{"formula": "complexation of aqueous [Ge(H3SiO4)(OH)3] by H4SiO4 to form [Ge(H3SiO4)2(OH)2] with loss of H2O", "case": "ligand, in any protonation state: silicate", "xc": "r2SCAN-D4/SMD//B3LYP-D4 with no outer waters", "remark": "not checked against measurements, and ωB97M-V/SMD's mean absolute error on binding constants is 8.1 log units", "log10 of the equilibrium constant at 25 °C": -0.1}